When yttrium silver selenide (YAgSe2) (C2/m, No. 12) is calculated with PBEsol, the electron effective mass m* is 0.94 mₑ.
We ran PBEsol on Mg4HgO5 (C2/m) and found that its electron effective mass m* is 0.29 mₑ.
We ran AM05 on barium tin telluride (Ba2SnTe3) (C2/c, No. 15) (-1.5% (001) biaxial strain) and found that its electron effective mass m* is 0.26 mₑ.
When Cd3Mg5S4Se4 (P3m1, No. 156) is calculated with PBEsol, the electron effective mass m* is 0.18 mₑ.
When C5H3Cl2HgI2P (C2/c, No. 15) is calculated with LDA (remark: doubtful), the electron effective mass m* is 1.18 mₑ.
We ran TASK on strontium zirconium titanium oxide (Sr2ZrTiO6) (P4/mmm, No. 123) (lattice fixed to that of Ca2ZrTiO6) (remark: doubtful) and found that its electron effective mass m* is 0.75 mₑ.
We ran r2SCAN on strontium lead sulfide (Sr2PbS3) (Immm, No. 71) and found that its electron effective mass m* is 0.26 mₑ.
When C (C2/m, No. 12) is calculated with mBJ, the electron effective mass m* is 0.46 mₑ. In experiments on C (diamond, Fd-3m), the electron mass is 0.386 m_e (single crystal, conductivity, time-resolved cyclotron resonance).
We ran PBEsol+D3(BJ) on C4H5N3O2 (P1, No. 1) (at p = 2 GPa) (remark: doubtful) and found that its electron effective mass m* is 2.77 mₑ.
We ran PBEsol on NaCdAsO4 (I-4) and found that its electron effective mass m* is 0.44 mₑ.
We ran LAK on BaGa2P2O7 (R32, No. 155) (lattice fixed to that of BaGa2B2O7) (remark: doubtful: a control may not isolate what it is meant to, or may not be quite as described) and found that its electron effective mass m* is 1.61 mₑ.
We ran PBEsol on strontium magnesium selenide (Sr2MgSe3) (P-3m1, No. 164) (lattice fixed to that of Sr2MgS3) and found that its electron effective mass m* is 0.34 mₑ.
We ran SCAN+rVV10 on BiGaSeO6 (P312, No. 149) (lattice fixed to that of BiGaTeO6) (remark: doubtful) and found that its electron effective mass m* is 0.77 mₑ.
When InAlO3 (R3c) (-1.5% biaxial strain in the (0001) plane, other dimensions held) is calculated with SCAN+rVV10, the electron effective mass m* is 0.33 mₑ.
We ran r2SCAN on Al3NbO7 (Pnma) (remark: doubtful) and found that its electron effective mass m* is 2.81 mₑ.
When Sr3NiN2O (P4/mmm, No. 123) (-0.75% (001) biaxial strain) is calculated with r2SCAN (remark: doubtful), the electron effective mass m* is 2.93 mₑ.
When ZnCN2 (R-3m, No. 166) is calculated with rSCAN, the electron effective mass m* is 0.67 mₑ.
We ran LDA on Ba4Ga6O12S (I-43m, No. 217) and found that its electron effective mass m* is 0.39 mₑ.
We ran GLLB-SC on scandium bismuth oxide (ScBiO4) (Cmmm, No. 65) and found that its electron effective mass m* is 0.33 mₑ.
When HfSn4Se10 (P-3m1) (+0.75% biaxial strain in the (0001) plane) is calculated with rev-vdW-DF2, the electron effective mass m* is 0.38 mₑ.
When cesium rubidium palladium silicide (CsRbPdSi2) (P3m1, No. 156) is calculated with HSE12, the electron effective mass m* is 0.38 mₑ.
When CBr4 (C2/c, No. 15) (at p = 8 GPa) is calculated with EV93, the electron effective mass m* is 1.44 mₑ.
When a two-dimensional crystal of tin sulfide (SnS) (lattice fixed to that of SnSe) is calculated with LDA, the electron effective mass m* is 0.21 mₑ.
When Mg2Zn3S2Se3 (Imm2, No. 44) (+2% (010) biaxial strain) is calculated with PBEsol, the electron effective mass m* is 0.15 mₑ.